Within r2SCAN, BeCl₄Cu₂ [#121] (at 8 GPa) (remark: without LO-TO splitting) is found to have a top zone-centre optical mode of 584 1/cm.
Within HSE06, Ag₃AuMg₂Y₂ [#107] is found to have a DOS within ~0.4 eV of EF of 0.455 states/eV per atom, a Γ-point frequency of the computational cell's topmost phonon branch of 209.9 1/cm and a mixing enthalpy with respect to P4/mmm MgYAu₂ and P4/mmm MgYAg₂ of -6.722 meV atom⁻¹.